| Formula | Space group | Functional | Colour CIELAB (L*) | Colour CIELAB (a*) | Colour CIELAB (b*) | Colour CIELAB (C*) |
|---|---|---|---|---|---|---|
| Ag<sub>4</sub>La<sub>3</sub>Si<sub>4</sub> | No. 71 | r2SCAN | 73 | 1 | 2 | 2 |